compound  case  theory  remark  0 K thermochemical threshold energy [eV]
gas-phase dissociative electron attachment e⁻ + CNMe → CH2NC⁻ + H  parent molecule: methyl isocyanide  PBE0-D3(BJ)//ωB97X-D3(BJ)  not checked against measurements  2.88